Relaxed structures from a DFT study of a single Co adatom on Pt(111) with a quarter monolayer of I

They can include metastable forms and reference structures, such as a clean host or a free molecule. Learned potentials proposed many of the starting structures, and made any amorphous part.

A clean slab (I4Pt64, net moment 17.6 μB), relaxed in r2SCAN+rVV10 with the first 32 atoms held:
68
Lattice="11.1036 0 0 5.5518 9.616 0 0 0 24.2" pbc="T T F"
Pt 1.388 0.802 2
Pt 4.164 0.802 2
Pt 6.94 0.802 2
Pt 9.716 0.802 2
Pt 2.776 3.206 2
Pt 5.552 3.206 2
Pt 8.328 3.206 2
Pt 11.103 3.206 2
Pt 4.164 5.61 2
Pt 6.94 5.61 2
Pt 9.716 5.61 2
Pt 12.491 5.61 2
Pt 5.552 8.014 2
Pt 8.328 8.014 2
Pt 11.103 8.014 2
Pt 13.879 8.014 2
Pt 2.776 1.603 4.266
Pt 5.552 1.603 4.266
Pt 8.328 1.603 4.266
Pt 11.103 1.603 4.266
Pt 4.164 4.007 4.266
Pt 6.94 4.007 4.266
Pt 9.716 4.007 4.266
Pt 12.491 4.007 4.266
Pt 5.552 6.411 4.266
Pt 8.328 6.411 4.266
Pt 11.103 6.411 4.266
Pt 13.879 6.411 4.266
Pt 6.94 8.815 4.266
Pt 9.716 8.815 4.266
Pt 12.491 8.815 4.266
Pt 15.267 8.815 4.266
Pt 2.776 0.006 6.496
Pt 8.328 0.006 6.496
Pt 1.393 2.402 6.496
Pt 4.159 2.402 6.496
Pt 6.944 2.402 6.496
Pt 9.711 2.402 6.496
Pt 5.552 4.814 6.496
Pt 11.103 4.814 6.496
Pt 4.168 7.21 6.496
Pt 6.935 7.21 6.496
Pt 9.72 7.21 6.496
Pt 12.487 7.21 6.496
Pt 0 0 6.593
Pt 5.552 0 6.593
Pt 2.776 4.808 6.593
Pt 8.328 4.808 6.593
Pt 5.552 3.206 8.736
Pt 11.103 3.206 8.736
Pt 8.328 8.014 8.736
Pt 13.879 8.014 8.736
Pt 1.355 0.783 8.827
Pt 4.196 0.783 8.827
Pt 6.907 0.783 8.827
Pt 9.748 0.783 8.827
Pt 2.776 3.243 8.827
Pt 8.328 3.243 8.827
Pt 4.131 5.591 8.827
Pt 6.972 5.591 8.827
Pt 9.683 5.591 8.827
Pt 12.524 5.591 8.827
Pt 5.552 8.051 8.827
Pt 11.103 8.051 8.827
I 2.776 1.603 10.988
I 8.328 1.603 10.988
I 5.552 6.411 10.988
I 11.103 6.411 10.988

A clean slab (I4Pt64), relaxed in PBEsol with the first 32 atoms held:
68
Lattice="11.0829 0 0 5.5415 9.5981 0 0 0 24.155" pbc="T T F"
Pt 1.385 0.8 1.996
Pt 4.156 0.8 1.996
Pt 6.927 0.8 1.996
Pt 9.697 0.8 1.996
Pt 2.771 3.2 1.996
Pt 5.541 3.2 1.996
Pt 8.312 3.2 1.996
Pt 11.083 3.2 1.996
Pt 4.156 5.599 1.996
Pt 6.927 5.599 1.996
Pt 9.697 5.599 1.996
Pt 12.468 5.599 1.996
Pt 5.541 7.999 1.996
Pt 8.312 7.999 1.996
Pt 11.083 7.999 1.996
Pt 13.853 7.999 1.996
Pt 2.771 1.6 4.259
Pt 5.541 1.6 4.259
Pt 8.312 1.6 4.259
Pt 11.083 1.6 4.259
Pt 4.156 4 4.259
Pt 6.927 4 4.259
Pt 9.697 4 4.259
Pt 12.468 4 4.259
Pt 5.541 6.399 4.259
Pt 8.312 6.399 4.259
Pt 11.083 6.399 4.259
Pt 13.854 6.399 4.259
Pt 6.927 8.799 4.259
Pt 9.697 8.799 4.259
Pt 12.468 8.799 4.259
Pt 15.239 8.799 4.259
Pt 2.771 0.006 6.487
Pt 8.312 0.006 6.487
Pt 1.39 2.397 6.487
Pt 4.151 2.397 6.487
Pt 6.932 2.397 6.487
Pt 9.692 2.397 6.487
Pt 5.541 4.805 6.487
Pt 11.083 4.805 6.487
Pt 4.161 7.196 6.487
Pt 6.922 7.196 6.487
Pt 9.703 7.196 6.487
Pt 12.463 7.196 6.487
Pt 0 0 6.563
Pt 5.541 0 6.563
Pt 2.771 4.8 6.563
Pt 8.312 4.8 6.563
Pt 5.541 3.2 8.718
Pt 11.083 3.2 8.718
Pt 8.312 7.999 8.718
Pt 13.853 7.999 8.718
Pt 1.351 0.781 8.802
Pt 4.19 0.781 8.802
Pt 6.892 0.781 8.802
Pt 9.732 0.781 8.802
Pt 2.771 3.239 8.802
Pt 8.312 3.239 8.802
Pt 4.122 5.58 8.802
Pt 6.961 5.58 8.802
Pt 9.663 5.58 8.802
Pt 12.502 5.58 8.802
Pt 5.541 8.038 8.802
Pt 11.083 8.038 8.802
I 2.771 1.6 10.933
I 8.312 1.6 10.933
I 5.541 6.399 10.933
I 11.083 6.399 10.933

A clean slab (I4Pt64), relaxed in RPBE with the first 32 atoms held:
68
Lattice="11.2939 0 0 5.6469 9.7808 0 0 0 24.6148" pbc="T T F"
Pt 1.412 0.816 2.034
Pt 4.235 0.816 2.034
Pt 7.059 0.816 2.034
Pt 9.882 0.816 2.034
Pt 2.823 3.261 2.034
Pt 5.647 3.261 2.034
Pt 8.47 3.261 2.034
Pt 11.294 3.261 2.034
Pt 4.235 5.706 2.034
Pt 7.059 5.706 2.034
Pt 9.882 5.706 2.034
Pt 12.706 5.706 2.034
Pt 5.647 8.151 2.034
Pt 8.47 8.151 2.034
Pt 11.294 8.151 2.034
Pt 14.117 8.151 2.034
Pt 2.823 1.631 4.34
Pt 5.647 1.631 4.34
Pt 8.47 1.631 4.34
Pt 11.294 1.631 4.34
Pt 4.235 4.076 4.34
Pt 7.059 4.076 4.34
Pt 9.882 4.076 4.34
Pt 12.706 4.076 4.34
Pt 5.647 6.521 4.34
Pt 8.47 6.521 4.34
Pt 11.294 6.521 4.34
Pt 14.117 6.521 4.34
Pt 7.059 8.966 4.34
Pt 9.882 8.966 4.34
Pt 12.706 8.966 4.34
Pt 15.529 8.966 4.34
Pt 2.823 0.008 6.605
Pt 8.47 0.008 6.605
Pt 1.418 2.442 6.605
Pt 4.229 2.442 6.605
Pt 7.065 2.442 6.605
Pt 9.876 2.442 6.605
Pt 5.647 4.898 6.605
Pt 11.294 4.898 6.605
Pt 4.242 7.332 6.605
Pt 7.052 7.332 6.605
Pt 9.889 7.332 6.605
Pt 12.699 7.332 6.605
Pt 0 0.001 6.7
Pt 5.647 0.001 6.7
Pt 2.823 4.891 6.7
Pt 8.47 4.891 6.7
Pt 5.647 3.261 8.868
Pt 11.294 3.261 8.868
Pt 8.47 8.151 8.868
Pt 14.117 8.151 8.868
Pt 1.378 0.796 8.974
Pt 4.269 0.796 8.974
Pt 7.025 0.796 8.974
Pt 9.916 0.796 8.974
Pt 2.823 3.3 8.974
Pt 8.47 3.3 8.974
Pt 4.201 5.686 8.974
Pt 7.092 5.686 8.974
Pt 9.848 5.686 8.974
Pt 12.739 5.686 8.974
Pt 5.647 8.19 8.974
Pt 11.294 8.19 8.974
I 2.823 1.631 11.175
I 8.47 1.631 11.175
I 5.647 6.521 11.175
I 11.294 6.521 11.175
